| Compound | Symmetry | Functional | Result | measured |
|---|---|---|---|---|
| Ba₂LuNbO₆ | Fm3̄m, cubic | PBE | lowest q = 0 optical phonon frequency ν_opt (minus sign if imaginary) -65.83 cm^-1; ⟨ε∞⟩ 4.900; mean long-wavelength refractive index 2.214; birefringence (ne − no) 0.000 | - |
| Be | Fm-3m | PET-OMAD-S (machine-learned potential) | Debye temperature ΘD from the average sound velocity 1269 K | Be (P63/mmc): Debye temperature 1000 K (calorimetric, specific heat) |